DFT results

| crystal | symmetry | case | theory | remark | electron band mass [m_e] |
|---|---|---|---|---|---|
| CaPbSn2O6 | P4/mmm, #123 | - | GGA-PBEsol | - | 0.24 |
| Na2Zn2CSe | P4mm, #99 | [001] axis strained uniaxially by +1.2% | vdW-DF-cx | - | 0.12 |
| ordered In0.8Ga0.2P | Imm2, #44 | [001] axis strained uniaxially by -2.4% | GGA-PBEsol | - | 0.06 |
| TaNbO5 | Pm, #6 | -1% (001) biaxial strain | r²SCAN | doubtful | 0.76 |
| ordered AlP0.5Sb0.5 | R3m, #160 | +1.2% [1-100]/[11-20] shear strain | GGA-PBEsol | doubtful | 0.16 |
| Na4PbO3 | Cc | - | DFT-LDA | - | 1.69 |
| SnSrTi2O6 | P4mm | - | LAK | doubtful | 0.79 |
| ordered Pb2Hf0.5Zr0.5SnO6 | Amm2, #38 | +1% (100) biaxial strain | GGA-PBEsol | doubtful | 0.35 |